BiSc3Te6 (space group R-3); a learned potential, on a structure that the potential relaxed and DFT didn't; volume after relaxation with a machine-learning interatomic potential instead of DFT: 31.93 Å^3/atom; E_f (MLIP energy and geometry, not DFT-relaxed): -1.042 eV/atom; energy relative to competing phases from a machine-learning potential, on a geometry optimized with the potential but not with DFT: 65 meV/atom